Computed values

[r²SCAN] rock-salt HfC (Fm-3m), Ga substituting for Hf, 1 in 16: energy of substitution = 6.0 eV
[MACE-MPA-0 (machine-learned potential)] CaPd₂NiGa₄ (R3̄m), Pd-site Cu, 1 in 8: energy of substitution = 1.0 eV
[SOGGA] chalcopyrite CuGaSe₂, Ga-site Ru, 1 in 8 (remark: doubtful: it includes the strain energy of another functional's geometry): energy of substitution = 2.6 eV
[WC] Ti4NbNi3Ge4 (Pm), Au substituting for Ni (3-fold site), 1 in 6 (remark: doubtful: it includes the strain energy of another functional's geometry): energy of substitution = 0.6 eV
[HSE06+D3(BJ)] Hf₂SnS₅Se (P3m1), Se-site Te, 1 in 4 (remark: doubtful: it includes the strain energy of another functional's geometry): energy of substitution = 1.0 eV
[HSE06] NiSi (Pmmn), Ni-site Fe, 1 in 16: energy of substitution = 1.2 eV
[r2SCAN+D3(BJ)-ATM] tetragonal zircon BiVO₄ (I4₁/amd), O-site S, 1 in 24: energy of substitution = 3.1 eV
[PBEsol] HfNiCuIn (F-43m), Sc substituting for Hf, 1 in 8: energy of substitution = -0.3 eV
[LDA] LaZn₂Al₂ (I4/mmm), Al-site Hg, 1 in 10 (remark: doubtful: it includes the strain energy of another functional's geometry): energy of substitution = 0.3 eV
[PET-OMat-S (machine-learned potential)] fergusonite YNbO₄, Nb-site Sc, 1 in 4: energy of substitution = 3.0 eV
[PBEsol] ordered W₀.₈Mo₀.₂ (I4/m), Mo-site Pb, 1 in 5: energy of substitution = 3.2 eV
[HSE06] SnB₂O₃F₂ (P31m), Sn-site Al, 1 in 8 (remark: doubtful: it includes the strain energy of another functional's geometry): energy of substitution = -0.4 eV